Simulation summary

compound & space group & system & method & remark & result & experiment \\
\hline
Co2MgSi & Fm-3m & - & PET-OMat-S (machine-learned potential) & - & V/N 12 Å³ per atom & - \\
rhombohedral Hg$_{3}$SnZnTe$_{5}$ & R3m, no. 160 & - & MS0 & doubtful: it includes the strain energy of another functional's geometry & ΔE$_{f}$ -0.1 eV per atom & - \\
trigonal MgHg$_{2}$Zn$_{3}$Te$_{6}$ & P3m1, no. 156 & - & DFT (r2SCAN) & - & hole effective mass m$_{h}$* harmonically averaged over directions 0.220 m_e & - \\
monoclinic MgK$_{2}$SiTeSe$_{3}$ & Cm, no. 8 & keeping the MgTl$_{2}$SiTeSe$_{3}$ lattice & AK13 & - & average electron effective mass 0.68 m_e & - \\
tetragonal MgMnSe$_{2}$ & P-4m2, no. 115 & - & SevenNet-l3i5 (machine-learned potential) & - & V/N 27 Å³ per atom & - \\
CS2 & P42/mnm & at 0.5 GPa & HSE06+D3 & - & calculated smallest valence-to-conduction band gap at the same k-point 3.843 eV; second-order elastic constant C$_{11}$ 6.95 GPa; second-order elastic constant C$_{12}$ 7.60 GPa; second-order elastic constant C$_{13}$ 4.79 GPa; second-order elastic constant C$_{33}$ 8.19 GPa; second-order elastic constant C$_{44}$ 1.97 GPa & - \\
TaIrCo2 & Amm2 & - & RPA@r2SCAN & - & ΔE$_{f}$ -0.3 eV per atom & - \\
orthorhombic YCl$_{3}$ & Pmmn, no. 59 & - & optPBE-vdW & - & 50th-percentile optical transition energy 8.057 eV & - \\
tetragonal Ta$_{8}$Ru$_{3}$Zn & P4/mmm, no. 123 & 4 GPa & DFT (PBEsol) & - & density of states within about 0.4 eV of the Fermi energy 0.718 states/eV per atom & - \\
La2CrRu3P4 & P-4m2 & - & rMGGAC & - & spin polarisation of the electronic states near the Fermi level 1.39 %; max. atomic spin moment m$_{s}$ 3.393 Bohr magnetons & - \\
NaNbO3 & Pm-3m & - & hybrid DFT (HSE06) & - & calculated E$_{g}$ 3.0 eV & band gap 3.29 eV (cubic perovskite) \\
hexagonal TaNb$_{2}$MoS$_{8}$ & P-6m2, no. 187 & - & GFN1-xTB (tight binding) & doubtful: it relaxed to a cell whose proportions differ from the given one's by over 8%; without LO-TO splitting & highest-frequency Γ mode without LO–TO splitting 397 1/cm & - \\
orthorhombic NbWMo$_{4}$ & Cmmm, no. 65 & - & HISS & - & bulk modulus B 291 GPa & - \\
monoclinic WAlO$_{4}$ & C2/m, no. 12 & +3% (100) biaxial strain & DD-r2SCANH & - & calculated smallest valence-to-conduction band gap at the same k-point 2.688 eV & - \\
hexagonal ZrPdSi & P6$_{3}$mc, no. 186 & - & MS0 & - & density of states within about 0.2 eV of the Fermi energy 0.253 states/eV per atom; relative energy E$_{rel}$ (reference: Pnma structure) 145.2 meV/atom & - \\
Zr2AuAl3 & R-3m & - & SOGGA11 & - & density of states within about 0.2 eV of the Fermi energy 0.724 states/eV per atom & - \\
NbW2Mo8 & C2/m & +1.2% biaxial strain in the (001) plane & DFT (r2SCAN) & - & distance from niobium to the furthest atom in its first coordination sphere 2.794 Å; strain perpendicular to the (001) plane -1.075 % & - \\
monoclinic Tl$_{2}$Se$_{5}$ & C2/m, no. 12 & - & DFT (r2SCAN) & - & ΔE$_{f}$ -0.2 eV per atom & - \\
NbW5Mo & Fmm2 & +1.5% biaxial strain in the (001) plane & DFT (PBEsol) & - & calculated E$_{g}$ 0.0 eV & - \\
orthorhombic Ti$_{5}$Ta & Amm2, no. 38 & - & DFT (r2SCAN) & - & density of states within about 0.2 eV of the Fermi energy 1.255 states/eV per atom & - \\
In2PbF4 & I4/mmm & - & DFT-LDA & without LO-TO splitting & highest-frequency Γ mode without LO–TO splitting 344 1/cm & - \\
tetragonal Cr$_{4}$CN & I-4m2, no. 119 & - & PBEsol+DMFT & - & long-time d-shell moment in the paramagnet (maximum over sites) 0.390 Bohr magnetons; largest instantaneous d-shell magnetic moment 2.037 Bohr magnetons; ratio of the quasiparticle effective mass to the band mass 1.476 & - \\
monoclinic H$_{4}$FeO$_{2}$Br$_{2}$ & C2/m, no. 12 & magnetic moments in a 90° spiral & DFT (PBEsol) & - & magnetization M 0.0 μB/atom & - \\
Cu2CdGeSeS3 & P1 & P1 order with 67% unlike pairs & hybrid DFT (HSE06) & - & V/N 21 Å³ per atom & - \\